We ran DFT-HSE06 on a two-dimensional crystal of ordered MgCl0.5Br1.5 and found that its computed band-gap energy is 5.95 eV.
When Li5CuCl6 (space group C2/m) is calculated with revPBE+D3, the electron effective mass is 0.51 m_0.
We ran DFT-PBEsol on WMnCo2P2 (space group Pmn21, No. 31) ((100) plane strained biaxially by +1%) and found that its volume per atom is 11.5 Å³/atom.
When MnFe3 (space group P2/m, No. 10) is calculated with DFT-PBE, the magnetic moment per atom is 1.83 μ_B/atom.